Computed values

With DFT-PBEsol, we obtain for a (111) superlattice composed of the perovskites SrTiO3 and CaTiO3 (1/1 cation-layer stacking, stress-free) (remark: not checked against measurements) an energy relative to 0.5 perovskite SrTiO3 + 0.5 perovskite CaTiO3 of 62.5 meV per formula unit.
With r2SCAN on r2SCAN+rVV10 geometries, we obtain for the reaction Si-O + HCl → Si-Cl + H-O of one molecule with one Si-O bond in porous organosilicate glass (SiCOH) with two methyl groups to three Si (modelled as Si27C18O45H54) (at one 1.63 Å bond picked for a low transition state, with the attacked Si bonded to 3 O and 1 C, and the leaving O to 2 Si at an angle of 144° to the bond) (remark: barely checked against measurements; the glass is a bond-switching model; probably about 0.2 eV too low, to judge by coupled cluster on molecules) a transition-state energy (relative to the free gas and the empty glass) of 1.05 eV and an activation barrier (from the molecule's lowest state beside the bond) of 1.19 eV.
Calculations on thermal atomic layer deposition of Al3Ti from Ti(CH3)Cl3, followed by AlI3 and then H2, on the Al-terminated Al3Ti(110) surface (doses: 10 Pa for 2 s then 100 Pa for 10 s then 100 Pa for 10 s, with 5 s purges) with a mean-field microkinetic model on rev-vdW-DF2 (worse than guessing on published processes) (remark: this model missed its lab check; the model has no sink for the precursor's carbon, so any that stays limits growth; saturation is unsure, as dense layers rebuild the surface; etching, with solid C favoured; that may be false, as this functional puts deposition too far uphill; the amount may depend on the film's assumed reach) yield a net Al growth per cycle (400 °C) of -11 atoms/nm² and a net Ti growth per cycle (400 °C) of -3.8 atoms/nm².
Calculations on H interstitial near the amorphous HfO2/amorphous In3GaZn2O8 interface (on the a-In3GaZn2O8 side, 3.0 Å from interface 1, bonds: 1 O at charge +1, 1 Hf and 1 Zn at charge -1) with TASK (remark: one site in one model; one charge is only metastable; the glass itself may hold the carrier; its depth differs with its charge; the same calculation in HSE06 missed its lab check) yield a transition level above valence band of amorphous In3GaZn2O8 (+1/-1) of 2.25 eV.
Calculations on an In atom (bonded to 6 O; to 5 O without the defect; 2.58 Å from the defect) at interstitial H (charge +1; as a hydroxyl; nearest metals Zn at 2.5 Å, Ga at 2.5 Å, In at 2.6 Å, In at 2.8 Å and In at 2.9 Å) in amorphous In-Ga-Zn oxide (In:Ga:Zn = 3:1:2) with HSE06 on r2SCAN geometries (remark: such values missed their lab check, which had only other elements; a learned potential made the glass) yield a quadrupole coupling C_Q of ¹¹⁵In of 293 MHz.
Calculations on a Cu interstitial (Cu_i) in anatase (TiO2) with DFT-HSE06 (remark: a lower state may be missing; this method missed its lab check on levels) yield an emission width at 300 K (electron capture at charge +3) of 0.74 eV.
Calculations on O-site N in amorphous In-Zn mixed oxide ([In]:[Zn] = 1:1) (O site with d(O–Zn) = 1.96 Å and d(O–In) = 2.02, 2.14 Å in the defect-free cell) with DFT-r2SCAN (remark: a learned potential made the glass; not checked against measurements, and a related check on crystals missed; one site in one model) yield a reaction energy of filling the O vacancy (negative if favourable) (from ½N2, charge 0 when empty and -1 when filled, Fermi level at the conduction band minimum) of 1.44 eV and a reaction energy of filling the O vacancy (negative if favourable) (from ½N2, charge +2 when empty and -1 when filled, Fermi level at the conduction band minimum) of 1.87 eV.
With r2SCAN-D4//ωB97X-D3(BJ), we obtain for the gas-phase dissociative electron attachment e⁻ + MoMeCl → MoMe + Cl⁻ (remark: not checked against measurements) a thermochemical threshold energy at 0 K of 0.48 eV.
Calculations on a F interstitial adjacent to a lattice vacancy (F_i–V_Si) in c-Si (M_tot = 1 μ_B at q = 0, M_tot = 2 μ_B at q = -1) with DD-r2SCAN (remark: a lower electronic state was found; the spin is unsure; such values missed their lab check) yield a relaxation energy (charge 0, from the geometry of charge -1) of 0.15 eV, a Huang Rhys factor (charge 0, from the geometry of charge -1) of 12, an effective phonon energy (charge 0, along the 0/-1 configuration coordinate) of 13 meV, a relaxation energy (charge -1, from the geometry of charge 0) of 0.19 eV, a Huang Rhys factor (charge -1, from the geometry of charge 0) of 13 and an effective phonon energy (charge -1, along the 0/-1 configuration coordinate) of 15 meV.
Calculations on a surface Al atom (bonded to 3 N, and to F of the adsorbate; 0.2 Å below the adsorbate-free surface's top heavy atom; one of 2 alike) beside intact adsorbed SiF4 on pristine AlN(10-10) (adsorption density 1.08 nm⁻²) with r2SCAN on r2SCAN+rVV10 geometries (remark: at best metastable, as a reacted form is lower) yield a Bader charge of Al (ground state) of 2.38 e and a Bader charge of Al (with the core hole, counting its charge) of 2.65 e.
Calculations on wurtzite GaN with Mg on 25% of the cation sites and Nb on 12.5% of the cation sites (stress-free, one quasi-random Ga30Mg12Nb6N48 cell, uniform polarization reversal through the layered hexagonal structure) with DFT-PBEsol (remark: not checked against measurements) yield a switching barrier of 190.6 meV per formula unit, an energy of the reversed state relative to the start, with the dopants left in place of 1.1 meV per formula unit and a spontaneous polarization (half the charge switched along c) of 124.8 μC/cm².
Calculations on the band of the bend of NH bonded to C and Hf (mixed with the skeletal bend at OH bonded to two Hf; the lower in wavenumber of 2 such; one mode per cell) at the reacting site after the step OH* + aniline → NHPh* + H2O on hydroxylated (-111) surface of monoclinic HfO2 with 2.3 terminal OH/nm² and 2.3 bridging OH/nm² (1.3 nm² surface cell) with r2SCAN+rVV10 (remark: the product may have lower forms; less sure, as it couples to atoms that were held) yield a share of the named motion in the band of 52 %.